* orthorhombic SrYAgTe2Se [Cmcm], conduction-band electrons: HSE06 + SOC highest power factor over relaxation time (300 K) 3.5 ×10¹⁰ W/(m K² s), highest power factor over relaxation time (600 K) 11 ×10¹⁰ W/(m K² s), highest power factor over relaxation time (900 K) 21 ×10¹⁰ W/(m K² s)
* γ-ZrNiH3, p-type carriers: r²SCAN + SOC (remark: The undoped crystal's own electrons and holes change the coefficient by 10 μV/K or more up to 10²¹ per cm³ at 300 K, up to 10²¹ at 600 K and up to 10²¹ at 900 K, and the second set's often at heavier doping and lower temperature too. Those values hang on the overlap, and on giving electrons and holes the same relaxation time. r2SCAN can close a real gap) highest power factor over relaxation time (300 K) 0.030 ×10¹⁰ W/(m K² s), highest power factor over relaxation time (600 K) 0.24 ×10¹⁰ W/(m K² s), highest power factor over relaxation time (900 K) 0.68 ×10¹⁰ W/(m K² s)